## rhombohedral Be3Ti intermetallic (R-3m), uniaxial strain ∥ [11-20]: +2.4%
PBEsol results
density of states within about 0.4 eV of the Fermi energy: 0.532 states/eV per atom
electron spin polarization in an energy window around EF: -8.99 %
largest local spin magnetic moment μ_spin: 0.587 μB
elastic strain energy: 4.036 meV per atom
applied uniaxial stress (σ > 0 for tension): 5.319 GPa

## Ba2TiTaO6 (P4/mmm), -2% biaxial strain in the (100) plane
PET-OMat-S (machine-learned potential) results
average volume per atom: 13.3 Å³/atom

## O3-KCrS2
r2SCAN results
length of lattice vector a: 3.648 angstrom
c: 21.25 angstrom
D_calc: 3.157 g/cm3
mean NN distance: 2.617 angstrom
d_min(K–first shell): 3.105 angstrom
largest K–ligand distance in the first coordination shell: 3.105 angstrom
lab value: a = 3.602 Å

## tetragonal HfCoNiSi2 (hafnium cobalt nickel silicide) (I-4m2), +3.6% [001]/[110] shear strain
MACE-MPA-0 (machine-learned potential) results
elastic strain energy: 5.337 meV per atom
tangential stress: 3.476 GPa

## monoclinic FePtGeSi (P21)
WC results
remark: doubtful: it includes the strain energy of another functional's geometry
ΔEf: -0.32 eV/atom

## monoclinic Ca2VN3 (calcium vanadium nitride) (C2/c), biaxial ε∥ = +0.75%, (001) plane
LDA results
calculated minimum direct band gap: 1.776 eV

## tetragonal NaLaZr2O6 (sodium lanthanum zirconium oxide) (P4/mmm)
r2SCAN0 results
calculated minimum direct band gap: 6.074 eV

## monoclinic WMo3O12 (tungsten molybdenum oxide) (Pm), biaxial ε∥ = +0.75%, (001) plane
PBE results
calculated electronic band gap: 1.37 eV

## orthorhombic BaBiO2Cl (Cmcm)
PET-MAD-S 1.6 (machine-learned potential) results
bulk elastic modulus: 41 GPa

## tetragonal Pt2CdZn intermetallic (P4/mmm)
PW91 results
ΔEf: -0.45 eV/atom

## monoclinic ReTcB4 (rhenium technetium boride) (C2/m), biaxial ε∥ = -1.5%, (001) plane
PBE results
density of states within about 0.4 eV of the Fermi energy: 0.210 states/eV per atom

## orthorhombic LiIrAu intermetallic (Imma)
BLYP results
density of states within about 0.2 eV of the Fermi energy: 0.398 states/eV per atom

## TaMoN2 (P-6m2)
PBEsol results
average volume per atom: 10.3 Å³/atom

## VMoB4 (P-6m2)
PET-OMat-S (machine-learned potential) results
lowest zone-centre optic mode frequency (negative when imaginary): 132.0 1/cm

## Mo2SSe2Te (Pm)
rev-vdW-DF2 results
ΔEf: -0.63 eV/atom

## tetragonal Ga2NP (P-4m2)
PBEsol results
bulk elastic modulus: 118 GPa